Calculated properties

CaCl2-type calcium bromide by G0W0 with spin-orbit coupling -> calculated electronic band gap 7.4 eV
Ho3Ge4Si (P-62c, no. 190), neutral vacant silicon site (Va_Si), Si-rich by r2SCAN -> E_form 1.2 eV
Cu2Sb-type manganese aluminum germanide, (0 0 1) surface by RPBE -> energy of hydrogen adsorption with the revised Perdew–Burke–Ernzerhof (RPBE) functional -0.25 eV
YMoO3 (Pnma) by r2SCAN -> E_form -2.8 eV/atom
PbHg8Zn7O16 (C2/m, no. 12) by r²SCANh -> calculated electronic band gap 1.7 eV
AcAs (Fm-3m) by r²SCAN+rVV10 -> total magnetic moment per atom 0.0 μB per atom
ZrCu2Cd (Fm-3m, no. 225) by r2SCAN -> total magnetic moment per atom 0.0 μB per atom
BaAu2O4 (I41/a, no. 88) by HSE06 -> HSE06 conduction-band complexity factor 1.5, HSE06 conduction-band effective mass in the light-mass direction 4.93 m0, largest principal electron effective mass (HSE06) 6.78 m0, minimum vertical separation between the two lowest conduction bands near the CBM (HSE06) 0.35 eV, assured electron complexity factor (HSE06) 1.5, assured electron DOS mass m_de calculated with the HSE06 hybrid functional 6.21 m0